RuCo3NiSi10 [Imm2, no. 44], (001) biaxial strain, ε = +3% | WC | average DOS within approximately ±0.4 eV of the Fermi level: 0.380 states/eV per atom
Ca3Au8 [Im-3m, no. 229], under an applied pressure of 6 GPa | SCAN | average DOS within approximately ±0.4 eV of the Fermi level: 0.386 states/eV per atom